Simulation summary

OH-terminated a-TiO<sub>2</sub> (4.1 groups/nm²) following O–H* + Ru(tmm)(CO)<sub>3</sub>(g) → O–Ru(CO)<sub>3</sub>(tmm·H)*, reaction Ru(CO)3(tmm·H)* + H2 → RuH(CO)3(tmm·H)* + H* (with that H on an atom that held the fragment, and then RuC7H8O3 leaves to the gas), 1.46 nm² cell, gas at 10 Pa; transition-state theory on rev-vdW-DF2//r²SCAN+rVV10 (remark: not checked against measurements; a lower path may exist; an upper limit; one patch of a glass that a learned potential made); base-10 logarithm of the per-site net rate in s⁻¹ at 150 °C, assuming no competing reactions -11.3; base-10 logarithm of the per-site net rate in s⁻¹ at 250 °C, assuming no competing reactions -8.5; base-10 logarithm of the per-site net rate in s⁻¹ at 350 °C, assuming no competing reactions -6.6; base-10 logarithm of the per-site net rate in s⁻¹ at 450 °C, assuming no competing reactions -5.2
Cu at the coincidence interface of Rh(111) with cubic (3C) SiC(111) terminated by Si, substituting for Rh 1.0 Å from the interface plane, one solute atom per 0.75 nm², matched at 4:3 surface cells, rotated by 30°, SiC strained by 0.7% and 0.7%; r²SCAN (remark: not checked against measurements; an idealized interface, with no sites tried inside the SiC); segregation energy relative to a substitutional site in bulk Rh (negative = favorable segregation) -0.24 eV
Si, Co in an interstitial position next to substitutional Al, charge 0, spin 1, about C3v symmetry, nucleus: Si with 4 Si at 2.36 to 2.39 Å and 1 Co at 2.77 Å, 2.77 Å from the atom with the most spin, mean of 3 alike; DD-PBE0 on HSE06 geometries; net spin within the atom's Voronoi cell 0.000 electrons
amorphous In-Zn oxide (In:Zn = 1:3), O atom (bonded to 4 Zn; 3.39 Å from the defect) at an O vacancy (charge +2; the missing O was bonded to 1 In and 3 Zn; nearest metals Zn at 1.9 Å, In at 2.6 Å, Zn at 2.7 Å, Zn at 2.7 Å and Zn at 3.1 Å); HSE06 on r²SCAN geometries (remark: such values missed their lab check; a learned potential made the glass); ¹⁷O quadrupolar coupling constant C_Q -2.49 MHz
Hf-doped CaTiO<sub>3</sub> perovskite (5 Hf replacing Ti per 8 f.u.), one quasi-random cell, stress-free, space group P1, pseudocubic axes a ≤ b ≤ c; LDA (remark: the same calculation in r2SCAN+rVV10 missed its lab check; the cell is polar, so this may be a frozen ferroelectric's response); soft-mode wavenumber along a 93 cm^-1; frequency of the soft mode polarized along b 193 cm^-1; c-axis soft-mode frequency 122 cm^-1; relative contribution of the soft mode to the lattice dielectric constant along a 0.12; soft-mode fraction of the ionic dielectric constant along b 0.13; relative contribution of the soft mode to the lattice dielectric constant along c 0.08
electron-induced loss of a singly charged fluorine cation from gas-phase CoF<sub>4</sub> leaving neutral CoF<sub>3</sub> and 2 free electrons; CCSD(T)//ωB97X-D3(BJ) (remark: not checked against measurements; some of this molecule's thresholds have a large triples correction); thermochemical reaction threshold ΔE(0 K) 19.04 eV
BaPtAs2 in Cmcm, r2SCAN structure, axes c < a < b; LAK + Boltzmann transport with a constant relaxation time (remark: the same calculation in r2SCAN missed its lab check on Hall coefficients for a constant mean free path; so anisotropic that a polycrystal's value can lie far from the mean); ordinary Hall coefficient R<sub>0</sub> at 295 K in a weak field parallel to a (negative for electron-like carriers) -3.06 ×10⁻¹⁰ m³/C; ordinary R<sub>H</sub> (B ∥ b, B → 0, 295 K) 1.40 ×10⁻¹⁰ m³/C; low-field ordinary Hall coeff. (295 K, B ∥ c, n-type negative) 8.44 ×10⁻¹⁰ m³/C; ordinary Hall coefficient R<sub>0</sub> in the weak-field limit at 295 K, averaged over directions (negative for electron-like carriers) 2.26 ×10⁻¹⁰ m³/C
bare Cu(111) slab, reaction HfCl4 → HfCl3* + Cl* at a full inhibitor layer of 1,3-dimethylimidazol-2-ylidene (bound by IMe → C5H7N2* + ½ H2; 3.4 per nm²), less one molecule per cell,, 1.48 nm² cell, gas at 10 Pa; transition-state theory on rev-vdW-DF2//r²SCAN+rVV10 (remark: not checked against measurements; the inhibitors move aside, over an unknown barrier; with estimated vibrations); Arrhenius activation energy of the surface reaction starting from the adsorbed state at 250 °C 0.45 eV; base-10 logarithm of the unimolecular rate constant from the adsorbed state in s⁻¹ at 250 °C 8.8; decadic logarithm of the reverse reaction rate constant, k in s⁻¹, at 250 °C 8.5; log10(forward TOF / s⁻¹) at 250 °C, without the back reaction 2.6
Mg at the Cu(111)/TiN(111) coincidence interface with Ti-terminated TiN, one solute atom per 0.66 nm², matched at 4:3 surface cells, rotated by 30°, TiN strained by -2.4% and -2.4%; GGA-PBEsol (remark: not checked against measurements; an idealized interface, with no sites tried inside the TiN); segregation energy at the most stable site, relative to a substitutional site in bulk Cu (negative = favorable segregation) -0.02 eV
surface reaction cyclo[CH<sub>2</sub>CH<sub>2</sub>CH<sub>2</sub>CH<sub>2</sub>CHCH](ads) → cyclo[CH<sub>2</sub>CH<sub>2</sub>CH<sub>2</sub>CHCHCH](ads) + H(ads) on Ru(10-15); rev-vdW-DF2; C-H bond length in the transition state (breaking bond) 1.44 Å; abs(ν<sub>imag</sub>) at the TS, rigid slab 714 cm^-1; net Bader charge of the adsorbate at the transition state -0.22 e; ZPE correction to the forward barrier -0.10 eV
reaction Ru(acac)2* → Ru(acac)* + acac* on Ru/Si-terminated CsCl-type RuSi(110), acac: acetylacetonate; optB88-vdW//rev-vdW-DF2 (remark: the same calculation in rev-vdW-DF2 missed its lab check; the surface itself rearranges; DFT didn't follow the whole path); intrinsic activation energy of the surface step, from the adsorbed reactant 0.90 eV
Hf(OMe)4 adsorbed on amorphous Al2O3 with 7.2 OH per nm², coverage 0.90 per nm², intact; ωB97M-V//r²SCAN+rVV10 (remark: not checked against measurements; partly dissociated, with a bond stretched by over 18%; one small patch, and a learned potential made the glass; counts from the monomer, though the vapour can be largely dimers; the surface is metastable, as it has a lower form; a bond of the surface opens); E<sub>slab</sub>+ads − E<sub>slab</sub> − E<sub>ads</sub>,free -3.08 eV